At the transition-state theory on r²SCAN+rVV10 (no better than guessing on published processes) level, the initial uptake of tetrakis(dimethylamido)hafnium after the inhibitor 3-hexyne (100 Pa; a full layer wherever it stays) on bare W(110) versus amorphous HfO2 with 6.7 OH per nm² (precursor at 10 Pa) (remark: this method missed its lab check on sticking probabilities; first steps on ideal surfaces, not a film's selectivity; one patch of a glass that a learned potential made; this approach missed its lab check on selectivity; uptake on W(110) is rough) shows a base-10 logarithm of the uptake rate on W(110) relative to HfO2 at 150 °C of -22.1, a base-10 logarithm of the uptake rate on W(110) relative to HfO2 at 250 °C of -19.9 and a base-10 logarithm of the uptake rate on W(110) relative to HfO2 at 350 °C of -18.4.